First-principles data

clean TiN(100) vs. a-SiO2 with 4.1 OH/nm², initial uptake of tricarbonyl(cycloheptatriene)molybdenum after the inhibitor butylphosphonic acid (100 Pa; a full layer wherever it stays), precursor partial pressure 10 Pa; transition-state theory on optB88-vdW//r²SCAN+rVV10 (no better than guessing on published processes) (remark: r2SCAN+rVV10 missed its lab check on sticking probabilities; first steps on ideal surfaces, not a film's selectivity; one patch of a glass that a learned potential made; the slab has a lower form; this approach missed its lab check on selectivity; uptake on SiO2 is rough; uptake on TiN(100) is rough); log10 of the uptake rate on TiN(100) over that on SiO2 at 150 °C: -92.2; log10 of the uptake rate on TiN(100) over that on SiO2 at 250 °C: -75.3; log10 of the uptake rate on TiN(100) over that on SiO2 at 350 °C: -63.7